DFT results

With r²SCAN, we obtain for Ge1 O6 Sr1 W1 (#149) a rms displacement at 298 K (Sr, c) of 0.078 Å, a rms displacement at 298 K (Sr, perpendicular to c) of 0.108 Å, a rms displacement at 298 K (Ge, c) of 0.091 Å, a rms displacement at 298 K (Ge, perpendicular to c) of 0.067 Å, a rms displacement at 298 K (W, c) of 0.108 Å and a rms displacement at 298 K (W, perpendicular to c) of 0.063 Å.
Calculations on Cu1 Ge2 P3 (#44) with r²SCAN yield a rms displacement at 298 K (P, a) of 0.082 Å, a rms displacement at 298 K (P, b) of 0.078 Å and a rms displacement at 298 K (P, c) of 0.080 Å.
With r²SCAN+rVV10, we obtain for BaAg2SiTe2Se2 (C2) a rms displacement at 298 K (Ag, a) of 0.215 Å, a rms displacement at 298 K (Ag, b) of 0.159 Å, a rms displacement at 298 K (Ag, c) of 0.213 Å, a rms displacement at 298 K (Ba, a) of 0.115 Å, a rms displacement at 298 K (Ba, b) of 0.137 Å and a rms displacement at 298 K (Ba, c) of 0.130 Å.
With r²SCAN+rVV10, we obtain for SbAs2P (Pm) a rms displacement at 298 K (P, a) of 0.125 Å, a rms displacement at 298 K (P, b) of 0.101 Å and a rms displacement at 298 K (P, c) of 0.114 Å.
Calculations on Ga1 S2 (#2) with r²SCAN+rVV10 yield a rms displacement at 298 K (Ga, a) of 0.109 Å, a rms displacement at 298 K (Ga, b) of 0.144 Å, a rms displacement at 298 K (Ga, c) of 0.095 Å, a rms displacement at 298 K (S, a) of 0.131 Å, a rms displacement at 298 K (S, b) of 0.131 Å and a rms displacement at 298 K (S, c) of 0.111 Å.
With r²SCAN, we obtain for barium nitridoborate (#19) a rms displacement at 298 K (N, a) of 0.125 Å, a rms displacement at 298 K (N, b) of 0.110 Å and a rms displacement at 298 K (N, c) of 0.132 Å.
With r²SCAN+rVV10, we obtain for Ag1 Au1 Ba1 Ge1 Se4 (#5) a rms displacement at 298 K (Au, a) of 0.153 Å, a rms displacement at 298 K (Au, b) of 0.142 Å, a rms displacement at 298 K (Au, c) of 0.122 Å, a rms displacement at 298 K (Ge, a) of 0.105 Å, a rms displacement at 298 K (Ge, b) of 0.122 Å and a rms displacement at 298 K (Ge, c) of 0.101 Å.
Calculations on Ag2 Al1 Sc1 Se4 (#31) with r²SCAN+rVV10 yield a rms displacement at 298 K (Ag, a) of 0.235 Å, a rms displacement at 298 K (Ag, b) of 0.205 Å, a rms displacement at 298 K (Ag, c) of 0.188 Å, a rms displacement at 298 K (Sc, a) of 0.134 Å, a rms displacement at 298 K (Sc, b) of 0.144 Å and a rms displacement at 298 K (Sc, c) of 0.152 Å.
Calculations on O13 P4 Y2 (#20) with r²SCAN yield a rms displacement at 298 K (O, a) of 0.117 Å, a rms displacement at 298 K (O, b) of 0.112 Å and a rms displacement at 298 K (O, c) of 0.106 Å.
Calculations on SiPN3 (P21) with r²SCAN yield a rms displacement at 298 K (N, a) of 0.068 Å, a rms displacement at 298 K (N, b) of 0.067 Å and a rms displacement at 298 K (N, c) of 0.065 Å.
With r²SCAN, we obtain for MnRhTiSe4 (Cm) a rms displacement at 298 K (Mn, a) of 0.105 Å, a rms displacement at 298 K (Mn, b) of 0.110 Å, a rms displacement at 298 K (Mn, c) of 0.111 Å, a rms displacement at 298 K (Rh, a) of 0.095 Å, a rms displacement at 298 K (Rh, b) of 0.080 Å and a rms displacement at 298 K (Rh, c) of 0.100 Å.
Calculations on B1 Co1 F5 (#15) with r²SCAN+U yield a rms displacement at 298 K (F, a) of 0.144 Å, a rms displacement at 298 K (F, b) of 0.165 Å and a rms displacement at 298 K (F, c) of 0.157 Å.